Calculated properties

* Ca4ZrTi3Ge4O20 (#2): DFT-r2SCAN formation energy per atom -2.89 eV per atom